When rock-salt baria in Fm$\bar{3}$m (+4.5% [001]/[110] shear strain) is calculated with GLLB-SC (remark: doubtful), the hole mass (harmonic mean over directions) is 1.102 m_e.
When Sr$_{5}$PbTe$_{6}$ in P$\bar{3}$1m is calculated with DFT-LDA, the volume is 35.2 Å³/atom.